Task: estimate the HSE06 on r2SCAN geometries result for a Zn atom (bonded to 4 O at 1.91 to 2.00 Å) in melt-quenched amorphous InGaZnO4 (quench rate 3 K/ps) (pristine structure from quench run 4) (remark: such values missed their lab check; a learned potential made the glass; the sign means little, as η is near 1).
Answer: ⁶⁷Zn quadrupolar coupling constant C_Q 17.2 MHz